| crystal | system | method | remark | net spin magnetization summed over all Cd sites [electrons] | net spin magnetization summed over all Si sites [electrons] |
|---|---|---|---|---|---|
| Si-I | Cd interstitial defect, net charge +1, spin state S = 1/2, defect symmetry ~Td | DD-PBE0 on HSE06 geometries | this charge is never the stable one; probably depends on the cell's size | 0.13 | 0.87 |